First-principles data

YScCu$_2$Ga$_2$ in P-3m1, at 6 GPa | DFT (LDA) | density of states within about 0.2 eV of the Fermi level: 0.511 states/eV per atom
Sn$_2$PbGeSe$_2$Te$_2$ in Pm, +0.8% biaxial strain in the (001) plane | DFT (LDA) | computed band gap: 0.22 eV
Ga$_2$AlN$_3$ in Imm2 | DFT-PBEsol | volume: 11.1 Å³/atom
ordered Ba$_2$Mg$_{0.5}$Zn$_{1.5}$Al in Cm | PET-OMat-S (machine-learned potential) | shear modulus (Hill average): 11.57 GPa | Young's modulus (Hill average): 29.48 GPa | highest zone-centre vibration of the computed cell: 263.6 cm⁻¹ | energy of mixing from Ba2Zn2Al and Ba2Mg2Al in the Immm structure: 7.997 meV/atom | Poisson's ratio (Hill average): 0.275 | longitudinal speed of sound in a polycrystal: 2.937 km/s
YIrZn in Cmcm | DFT-HSE06 (remark: doubtful: it includes the strain energy of another functional's geometry) | formation energy: -0.76 eV/atom
ordered In$_{0.5}$Al$_{0.25}$Ga$_{0.25}$S$_{0.5}$Se$_{0.5}$ in Pm | PBEsol+D3(BJ) | hole mass (harmonic mean over directions): 0.376 m_e
Sc$_2$AlO in P6$_3$/mmc | DFT-HSE06 | formation energy: -1.72 eV/atom
ordered Zn$_{0.5}$Hg$_{0.5}$Se in P-4m2 | BEEF-vdW | energy of mixing from ZnSe and HgSe in the F-43m structure: 18.57 meV/atom
AuBO$_2$ in C2/m, on the lattice of AgBO2 | DFT-r2SCAN | computed band gap: 1.31 eV
beta-RbSiH$_3$ | SCAN0 | computed smallest direct gap: 3.969 eV
Zr2MoAu in P4/mmm, +2.25% shear strain between [100] and [001] | DFT-r2SCAN | mean distance to the nearest neighbour: 2.869 Å | shortest distance from Zr to its first shell of neighbours: 2.836 Å | longest distance from Zr to its first shell of neighbours: 3.479 Å
YSeO$_3$F in P2$_1$/m, -1.5% uniaxial strain along [100] | SCAN0 | computed band gap: 6.45 eV
Rb$_3$K$_2$AgSb$_2$ in R-3m | PET-OMAD-S+D3(BJ) (machine-learned potential) | formation energy: -0.41 eV/atom
ScRhNiHg in F-43m | DFT-r2SCAN | volume: 15.8 Å³/atom
α-Sr$_2$CrO$_4$ in I4/mmm | DFT-PBEsol | magnetic moment: 0.28 μB/atom
A15 Ti$_3$Ir | HSE12s (remark: without LO-TO splitting) | highest zone-center phonon: 333 cm-1
WMoPtAl in F-43m, on the lattice of WMoNiAl | DFT-HSE06 | computed band gap: 0.00 eV
TiPd$_7$ in Fm-3m | SevenNet-l3i5 (machine-learned potential) | longitudinal speed of sound in a polycrystal: 5.007 km/s | transverse speed of sound in a polycrystal: 2.334 km/s | elastic Debye temperature: 314.7 K
ordered HgSn$_{0.5}$Ge$_{0.5}$Sb$_2$ in I-4 | DFT-PBEsol | volume: 32.6 Å³/atom
CdYAl$_4$ in Immm | SG4 | computed band gap: 0.00 eV
Sc$_3$Ga$_2$Al$_2$N$_7$ in R-3m | DFT-PBEsol | elastic constant C13: 91.02 GPa | elastic constant C33: 509.8 GPa | elastic constant C44: 146.1 GPa | Poisson's ratio (Hill average): 0.217 | longitudinal speed of sound in a polycrystal: 9.242 km/s | transverse speed of sound in a polycrystal: 5.558 km/s
SiGe in Cm | DFT-HSE06 | computed smallest direct gap: 1.556 eV
Y$_3$AuZn$_2$ in P4/mmm | DFT-PBEsol | elastic constant C33: 106.7 GPa | elastic constant C44: 43.43 GPa | Drude plasma energy (mean over directions): 3.431 eV | Drude plasma energy (in the basal plane): 3.654 eV | Drude plasma energy (along c): 2.934 eV | resistivity times mean free path, ρλ (mean over directions): 15.28 10⁻¹⁶ Ω m²
Co$_2$Al$_2$Si in C2/m | DFT-r2SCAN | volume: 12.7 Å³/atom
ordered SbSe$_{0.5}$S$_{1.5}$ in Cm | DFT (LDA) | hole mass (harmonic mean over directions): 0.399 m_e
Li$_2$SnSSe$_2$ in Imm2 | DFT-r2SCAN (remark: without LO-TO splitting) | highest zone-center phonon: 352 cm-1
elpasolite Cs$_2$NaLuCl$_6$ | RS-DDH | computed smallest direct gap: 8.261 eV
Cd$_2$HgS$_2$Te in P3m1 | DFT (LDA) | volume: 26.9 Å³/atom
ordered Ga$_{0.75}$Al$_{0.25}$Sb$_{0.25}$As$_{0.75}$ in Pmm2 | GFN1-xTB (tight binding) (remark: without LO-TO splitting) | highest zone-center phonon: 335 cm-1
CdZn4O5 in R3m | DFT-HSE06 | computed band gap: 1.70 eV
Hf3BN2 in Immm, -2.25% biaxial strain in the (001) plane | DFT-HSE06 (remark: without LO-TO splitting) | highest zone-center phonon: 719 cm-1
Mn2AlSi in Immm | optB88-vdW+SOC | density of states within about 0.4 eV of the Fermi level: 0.629 states/eV per atom | largest spin moment on one atom: 1.927 μB | largest orbital moment on one atom, in size: 0.025 μB